First-principles data

formula	symmetry	theory	phonon energy at 50% accumulation of the 77 K electrical resistivity [meV]
ZrNbC2	R-3m	r²SCAN	19